DFT results

α-Gd2S3 by SCAN+rVV10 → maximum spin magnetic moment on a single atom 6.853 μB
VSnS4 (space group C2/m), nanosheet, number of layers: 2 by HSE06+D3(BJ) (remark: doubtful: the cells may be in different spin or electronic states, so their differences needn't come from the stated change) → maximum spin magnetic moment on a single atom 1.118 μB